compound, case, functional, remark, result
α-cristobalite SiO2 (101) with silanol number αOH = 4.9 nm⁻² (single silanols), "O atom (in Cl3H2MoO2; bonded to H and Mo; donating an H bond to O; one of 2 alike) of the adsorbed product of the step O-MoOCl3* + H2O → O-MoCl3(OH)2* (earlier: MoOCl4 binds at O-H and loses Cl as HCl), coverage 0.61 per nm²", PBEsol ΔSCF on r2SCAN+rVV10 geometries, "its lab check passed, but had no case like this; the product may have lower forms", "core-level O 1s binding energy (from the vacuum level of the adsorbate-free surface, calibrated to one measured line) 537.84 eV; core-level O 1s binding-energy shift (relative to the substrate's own line) -0.10 eV"
monoclinic HfO2(-111) hydroxylated to 2.3 bridged and 2.3 terminal OH groups/nm², "surface O atom (bonded to 3 Hf, and to Si of the adsorbate; 1.1 Å below the adsorbate-free surface's top heavy atom) beside intact adsorbed SiH3(NiPr2), coverage 0.76 per nm²", r2SCAN ΔSCF on r2SCAN+rVV10 geometries, "its lab check passed, but had no case like this", "core-level O 1s binding energy (from the vacuum level of the adsorbate-free surface, calibrated to one measured line) 535.97 eV; core-level O 1s binding-energy shift (relative to the substrate's own line) 0.76 eV; initial-state part of the O 1s shift (relative to the substrate's own line) 0.48 eV; final-state (screening) part of the O 1s shift (relative to the substrate's own line) 0.28 eV"
clean Cu(111), "O atom (bonded to C and Si) of intact adsorbed Si(nPr)(OMe)3, coverage 0.67 per nm²", PBEsol ΔSCF on r2SCAN+rVV10 geometries, "its lab check passed, but had no case like this", "core-level O 1s binding energy (from the Fermi level, calibrated to one measured line) 532.89 eV"
(0001) surface of β-Si3N4 with NH2 and NH coverages of 6.0 and 6.0 nm⁻², "O atom (in a molecule with no bond to the surface; bonded to H and C; donating an H bond to N) of intact adsorbed acetic acid, coverage 0.67 per nm²", PBEsol ΔSCF on r2SCAN+rVV10 geometries, "its lab check passed, but had no case like this", "core-level O 1s binding energy (from the vacuum level of the adsorbate-free surface, calibrated to one measured line) 536.76 eV"
"clean, distorted cubic TaN(100) surface", "O atom (bonded to H and C, and to Ta of the surface) of intact adsorbed acetic acid, coverage 0.65 per nm²", RPBE ΔSCF on r2SCAN+rVV10 geometries, "its lab check passed, but had no case like this; the thin slab distorts; the surface is metastable, as it has a lower form; the slab is probably too thin, so it may be 0.4 eV off; at best metastable, as a reacted form is lower", "core-level O 1s binding energy (from the Fermi level, calibrated to one measured line) 533.55 eV"
Cl-terminated Si(100)-(2×1) (one Cl per dimer atom), "O atom (in O4Ru; bonded to Ru, and to 2 Si of the surface; O-Ru 2.26 Å, O-surface Si 1.65 to 1.72 Å; one of 2 alike) of reacted RuO4 (split into Ru (on Si) and 4 × O (on Si)), coverage 0.85 per nm²", r2SCAN ΔSCF on r2SCAN+rVV10 geometries, "its lab check passed, but had no case like this; other products may be lower; less sure, as electrons probably drifted into a level that the hole pulls down", "core-level O 1s binding energy (from the vacuum level of the adsorbate-free surface, calibrated to one measured line) 537.39 eV"
a-Al2O3 functionalized with OH at 7.2 groups/nm², "surface O atom (bonded to 3 Al; accepting an H bond from O; 3.0 Å below the adsorbate-free surface's top heavy atom) beside intact adsorbed BH3, coverage 0.90 per nm²", r2SCAN ΔSCF on r2SCAN+rVV10 geometries, "its lab check passed, but had no case like this; one small patch, and a learned potential made the glass; the surface is metastable, as it has a lower form; a bond of the surface opens", "core-level O 1s binding energy (from the vacuum level of the adsorbate-free surface, calibrated to one measured line) 535.95 eV; core-level O 1s binding-energy shift (relative to the substrate's own line) -0.08 eV; initial-state part of the O 1s shift (relative to the substrate's own line) -0.20 eV; final-state (screening) part of the O 1s shift (relative to the substrate's own line) 0.12 eV"
a-InGaZnO4 functionalized with OH at 6.9 groups/nm², "surface O atom (bonded to H and Zn, and to Si of the adsorbate; donating an H bond to Cl; 0.4 Å above the adsorbate-free surface's top heavy atom) beside reacted SiMe3Cl (split into C3H9Si (on O) and Cl (on In)), coverage 0.86 per nm²", PBEsol ΔSCF on r2SCAN+rVV10 geometries, "its lab check passed, but had no case like this; one small patch, and a learned potential made the glass; the surface is metastable, as it has a lower form; other products may be lower", "core-level O 1s binding energy (from the vacuum level of the adsorbate-free surface, calibrated to one measured line) 537.51 eV; core-level O 1s binding-energy shift (relative to the substrate's own line) 2.87 eV"
"O-covered Mo(110) (0.50 ML, threefold sites, 2×1)", "O atom (in CHO2; bonded to C, and to Mo of the surface; accepting an H bond from O) of reacted HCOOH (split into CHO2 (on Mo) and H (on O)), coverage 0.89 per nm²", r2SCAN ΔSCF on r2SCAN+rVV10 geometries, other products may be lower, "core-level O 1s binding energy (from the Fermi level, calibrated to one measured line) 532.16 eV"
"(111) face of TiN with a full O adlayer, one-third H-capped, occupying the positions of the missing next N layer", "surface O atom (bonded to H and 3 Ti; donating an H bond to Br; level with the adsorbate-free surface's top heavy atom) beside reacted HBr (split into Br (with no bond to the surface) and H (on O)), coverage 1.08 per nm²", PBEsol ΔSCF on r2SCAN+rVV10 geometries, "its lab check passed, but had no case like this; an idealized termination; other products may be lower", "core-level O 1s binding energy (from the Fermi level, calibrated to one measured line) 531.49 eV"
hydroxylated (001) surface of anatase TiO2 with 4.7 terminal OH groups per nm², "surface O atom (bonded to Ti, and to Ti of the adsorbate; 0.3 Å above the adsorbate-free surface's top heavy atom) beside the adsorbed product of the step O-Ti(OiPr)3* + H2O → O-Ti(OH)(OiPr)2* + iPrOH (earlier: Ti(OiPr)4 binds at O-H and loses OiPr as iPrOH), coverage 0.78 per nm²", PBEsol ΔSCF on r2SCAN+rVV10 geometries, "its lab check passed, but had no case like this; the real surface's full reconstruction is left out; the product may have lower forms", "core-level O 1s binding energy (from the vacuum level of the adsorbate-free surface, calibrated to one measured line) 535.52 eV; core-level O 1s binding-energy shift (relative to the substrate's own line) -0.17 eV"
"Ru(0001), with a quarter layer of O in hcp hollows (2×2)", "O atom (bonded to C, and to Ru of the surface; one of 2 alike) of intact adsorbed RuCpEt(CO)2, coverage 0.99 per nm²", RPBE ΔSCF on r2SCAN+rVV10 geometries, "its lab check passed, but had no case like this; at best metastable, as a reacted form is lower", "core-level O 1s binding energy (from the Fermi level, calibrated to one measured line) 531.12 eV"
clean (-111) face of ZrO2 in the monoclinic phase, "surface O atom (bonded to 3 Zr, and to Mo of the adsorbate; 0.9 Å below the adsorbate-free surface's top heavy atom) beside intact adsorbed MoO2Cl2, coverage 0.75 per nm²", r2SCAN ΔSCF on r2SCAN+rVV10 geometries, "its lab check passed, but had no case like this; at best metastable, as a reacted form is lower", "core-level O 1s binding energy (from the vacuum level of the adsorbate-free surface, calibrated to one measured line) 534.71 eV; core-level O 1s binding-energy shift (relative to the substrate's own line) -0.43 eV; initial-state part of the O 1s shift (relative to the substrate's own line) -0.45 eV; final-state (screening) part of the O 1s shift (relative to the substrate's own line) 0.02 eV"
HfO2/SiO2/Si(001), mean line of the regular O atoms inside the amorphous SiO2 on the channel's upper face in a stack, r2SCAN ΔSCF on HSE06 geometries, one small model of the interface, "core-level O 1s binding energy (from the valence band maximum of Si, calibrated to one measured line) 532.28 eV"
"hydroxylated wurtzite ZnO(0001), with 5.6 bridging OH per nm²", "surface O atom (bonded to Zn, and to Si of the adsorbate; 0.1 Å above the adsorbate-free surface's top heavy atom) beside the adsorbed product of the step O-H* + SiH2Cl2 → O-SiH2Cl* + HCl, coverage 0.92 per nm²", HSE06 ΔSCF on r2SCAN+rVV10 geometries, "its lab check passed, but had no case like this; the slab has an unscreened polarization field; the slab's own field lowers the top's lines by roughly 0.2 eV against the substrate's; the product may have lower forms", "core-level O 1s binding energy (from the vacuum level of the adsorbate-free surface, calibrated to one measured line) 534.07 eV; core-level O 1s binding-energy shift (relative to the substrate's own line) 0.95 eV"
clean Ir(111), "O atom (bonded to C, and to Ir of the surface; accepting an H bond from O) of intact adsorbed acetylacetone (enol), coverage 0.98 per nm²", r2SCAN ΔSCF on r2SCAN+rVV10 geometries, "its lab check passed, but had no case like this", "core-level O 1s binding energy (from the Fermi level, calibrated to one measured line) 530.32 eV"
TaN(001)/a-HfO2/TaN(001) stack with 4.8 extra O atoms per nm², mean line of the regular O atoms 3 to 5.5 Å from the metal in the amorphous HfO2 in a stack, PBEsol ΔSCF on r2SCAN geometries, "one small model of the interface; the stack has a lower, rebuilt form; the oxide's binding energies are probably too high", "core-level O 1s binding energy (from the Fermi level, calibrated to one measured line) 531.12 eV"
"hydroxylated bixbyite In2O3(111), with 3.4 bridging OH per nm²", "surface O atom (bonded to 3 In, and to Hf of the adsorbate; 0.3 Å below the adsorbate-free surface's top heavy atom) beside the adsorbed product of the step O-H* + Hf(NMe2)4 → O-Hf(NMe2)3* + HNMe2, coverage 0.56 per nm²", r2SCAN ΔSCF on r2SCAN+rVV10 geometries, "its lab check passed, but had no case like this; the product may have lower forms", "core-level O 1s binding energy (from the vacuum level of the adsorbate-free surface, calibrated to one measured line) 534.14 eV; core-level O 1s binding-energy shift (relative to the substrate's own line) 0.27 eV; initial-state part of the O 1s shift (relative to the substrate's own line) 0.12 eV; final-state (screening) part of the O 1s shift (relative to the substrate's own line) 0.15 eV"
clean NiSi(010) surface (indexed in Pnma with b as the shortest axis), "O atom (bonded to C; one of 4 alike) of intact adsorbed Mo(CO)6, coverage 0.89 per nm²", RPBE ΔSCF on r2SCAN+rVV10 geometries, "its lab check passed, but had no case like this; the thin slab distorts; the surface is metastable, as it has a lower form; at best metastable, as a reacted form is lower; a bond of the surface opens", "core-level O 1s binding energy (from the Fermi level, calibrated to one measured line) 532.65 eV"
monoclinic HfO2(010) between Pt(111) electrodes, O atom (bonded to 3 Hf at 2.04 to 2.08 Å; 3.8 Å into the monoclinic HfO2(010) from the electrode's outer plane) in a stack, PBEsol ΔSCF on r2SCAN geometries, atoms' shifts narrowly missed their lab check; one small model of the interface; the oxide's binding energies are probably too high, "core-level O 1s binding energy (from the Fermi level, calibrated to one measured line) 530.09 eV"
gaseous methoxo(methyl)bis(methylcyclopentadienyl)zirconium (Zr(MeCp)2Me(OMe)), "O atom (bonded to C and Zr), isolated molecule", HSE06 ΔSCF on r2SCAN+rVV10 geometries, "its lab check passed, but lacked some of these elements", "core-level O 1s binding energy (from the vacuum level, calibrated to one measured line) 536.27 eV; core-level O 1s binding-energy shift (relative to O bonded to 2 H in gaseous H2O) -3.63 eV"
TiN(001)/a-SiO2/TiN(001) stack with 1.7 extra O atoms per nm², O atom (bonded to 2 Si at 1.60 to 1.63 Å with an angle of 135°; 3.6 Å into the amorphous SiO2 from the electrode's outer plane) in a stack, LAK ΔSCF on r2SCAN geometries, atoms' shifts narrowly missed their lab check; one small model of the interface; the oxide's binding energies are probably too high, "core-level O 1s binding energy (from the Fermi level, calibrated to one measured line) 533.10 eV"
"MIM capacitor with TiN(001) electrodes, amorphous HfO2 and amorphous SiO2 dielectrics and 1.7 added O per nm²", "O atom (bonded to 1 H at 0.99 Å, 1 Si at 1.67 Å and 1 Ti at 2.19 Å; bonded to the added H; 2.1 Å into the amorphous SiO2 from the electrode's outer plane) at interstitial H (2.3 Å into the amorphous SiO2 from the electrode's outer plane) in a stack", PBEsol ΔSCF on r2SCAN geometries, atoms' shifts narrowly missed their lab check; one small model of the interface; the oxide's binding energies are probably too high, "core-level O 1s binding energy (from the Fermi level, calibrated to one measured line) 533.09 eV"
bare bixbyite Y2O3(111), -, HSE06 ΔSCF on r2SCAN+rVV10 geometries, "its lab check passed, but had no case like this", "core-level O 1s binding energy (interior line, about 4 Å deep, from the vacuum level, calibrated to one measured line) 533.75 eV"